When V_Ge^{×} (site 3 of 3) in Pt4Ti4Ge3Si (space group R3m) (36-atom cell, μi = μi(pure element)) is calculated with PET-OMat-S (machine-learned potential), the E_form is 3.39 eV.
When the (100) surface plane of Al4InAs3Sb2 (space group Imm2) (film 8.4 angstroms in thickness) is calculated with HSE12s, the ionization energy is 5.29 eV.
When an isolated sheet of Bi2Sb4SeTe8 (space group Cm) (1-layer slab) is calculated with PET-OMat-S+D3(BJ) (machine-learned potential), the heat of formation is -0.10 eV per atom.
We ran DFT (LDA) on Bi_Te (site 2 of 3) in ZnCd2Mg3Te6 (space group P-4m2) (1 of 24 replaced) and found that its calculated energy of the lowest unoccupied state relative to the highest occupied state is 0.000 eV.
We ran DFT (LDA) on a neutral O vacancy (next to 1 Cd and 3 Mg) in CdMg4ZnO6 (space group Cm) (36-atom cell) and found that its calculated largest energy gap near the Fermi level is 1.835 eV and its calculated energy of the lowest unoccupied state relative to the highest occupied state is 1.835 eV.
We ran DFT-PBEsol on the (110) surface plane of AlWNbTi (space group F-43m) (film 4.5 angstroms in thickness) and found that its surface energy is 2.33 J m-2.
We ran MACE-MPA-0 (machine-learned potential) on ZnAcAsO (space group P4/nmm) and found that its heat of formation is -1.94 eV per atom.
When the (11-20) surface plane of TaZr2SiC4 (space group P3m1) (film 8.5 angstroms in thickness) is calculated with DFT-PBEsol, the electronic density of states near the Fermi level (within about 0.2 eV) is 0.303 states/eV per atom.
When V_Se^{×} (site 3 of 3) in a sheet of TiHf3S5Se3 (simulation box of 36 atoms) is calculated with DFT-HSE06 (remark: doubtful: a hybrid seldom loses a moment, so this one has probably kept a false state from its start), the calculated largest energy gap near the Fermi level is 1.161 eV, the total magnetization of the cell is 0.000 μB and the largest atomic spin magnetic moment is 0.001 μB.
We ran DFT-r2SCAN on a film with its surfaces parallel to the (10-11) planes of SnMgP (thickness t ≈ 8 Å (ordered-cell indices), Si substitution at the outermost Sn sites) and found that its E_vac − EF is 4.75 eV.
When the (001) surface plane of HfS2 (hafnium(IV) sulfide) (space group Fd-3m) (film 7.7 angstroms in thickness) is calculated with DFT-PBEsol, the ionization energy is 5.74 eV.
When Pd2As (space group Cc) is calculated with DFT-PBEsol, the electronic density of states near the Fermi level (within about 0.4 eV) is 0.351 states/eV per atom.
When the (010) surface plane of Zn2Cd3SeTe4 (space group Imm2) (film 4.4 angstroms in thickness) is calculated with DFT-r2SCAN, the ionization energy is 5.49 eV.
When CoFe2Mn2 (space group Fmmm) is calculated with DFT-r2SCAN (remark: doubtful: it relaxed to a cell whose proportions differ from the given one's by over 8%), the cell volume per atom is 12.7 Å³ per atom.
When the (110) surface plane of KCsSiH6 (space group F-43m) (film 5.7 angstroms in thickness) is calculated with MS-B86bl, the calculated bandgap is 2.88 eV.
We ran r²SCAN+rVV10 on Bi_V in CV2 (space group P-3m1) (1 of 18 replaced) and found that its substitutional energy is 5.31 eV.
When Pd5S2 (space group P-1) is calculated with HISS, the electronic density of states near the Fermi level (within about 0.4 eV) is 0.343 states/eV per atom.
We ran DFT-r2SCAN on Hf_Ca in scheelite-type calcium molybdenum oxide (space group I41/a) (1 of 4 replaced) and found that its lattice parameter a is 5.133 Å, its c lattice constant is 11.10 Å, its avg. dopant–NN distance (8 neighbors) is 2.216 Å and its relative change in mean atomic volume is -5.938 %.
When K substituting for Rb in RbCuC2 (space group P42/mmc) (1 in 8) is calculated with DFT-PBEsol, the substitutional energy is 0.03 eV.
We ran LAK on Zr_Ru in rutile-type ruthenium oxide (1 of 8 replaced) and found that its electronic density of states near the Fermi level (within about 0.4 eV) is 0.569 states/eV per atom.
When Cd2MgSe3 (space group C2/m) is calculated with DFT-HSE06, the calculated largest energy gap near the Fermi level is 0.826 eV and the calculated energy of the lowest unoccupied state relative to the highest occupied state is 0.826 eV.
We ran DFT-r2SCAN on Bi_Se in Cd2MgSSe2 (space group Imm2) (1 of 10 replaced) and found that its substitutional energy is 3.13 eV.
When the (110) surface plane of Mn2NbHf (space group Fm-3m) (film 8.7 angstroms in thickness) is calculated with mBEEF, the electronic density of states near the Fermi level (within about 0.2 eV) is 0.841 states/eV per atom, the spin polarization near the Fermi level is -51.23 % and the largest atomic spin magnetic moment is 2.968 μB.
We ran DFT (LDA) on the (010) surface of MnSnSb2O8 (space group Cmmm) (6.8 Å film) (remark: not the ground state) and found that its calculated bandgap is 0.00 eV.
When Ge8S3Se4Te (space group Pm) is calculated with DFT (LDA), the calculated largest energy gap near the Fermi level is 0.789 eV and the calculated energy of the lowest unoccupied state relative to the highest occupied state is 0.789 eV.
We ran DFT-r2SCAN on the (001) surface plane of SnLa (space group Cmcm) (film 11.0 angstroms in thickness) and found that its surface energy is 0.81 J m-2.
We ran DFT-r2SCAN on the (100) surface plane of PdCs2Te2 (space group Immm) (film 6.1 angstroms in thickness) (remark: doubtful) and found that its E_vac − EF is 2.74 eV.
We ran DFT-PBEsol on the (110) surface plane of Zn5Ag4Hf (space group P4/mmm) (film 4.3 angstroms in thickness) and found that its surface energy is 1.16 J m-2.
When Te_Cl (2-fold site) in Cd3AsCl2Br (space group Pm) (1 of 8 replaced) is calculated with DFT-HSE06, the calculated largest energy gap near the Fermi level is 0.916 eV, the calculated energy of the lowest unoccupied state relative to the highest occupied state is 0.711 eV, the total magnetization of the cell is 1 μB and the largest atomic spin magnetic moment is 0.640 μB.
We ran DFT-PBEsol on Sb_Au in Au2Nb3 (space group I4/mmm) (1 of 10 replaced) and found that its electronic density of states near the Fermi level (within about 0.4 eV) is 0.605 states/eV per atom.
We ran DFT-HSE06 on the (11-20) surface of SrBiO3 (space group R-3) (12.2 Å film) and found that its calculated bandgap is 2.22 eV.
We ran PBEsol+U on a neutral V vacancy in SrV2O5 (space group P21/m) (32-atom cell) (remark: doubtful: the run may have ended in a false, metastable or unconverged electronic or spin state) and found that its total magnetization of the cell is 1 μB and its largest atomic spin magnetic moment is 0.694 μB.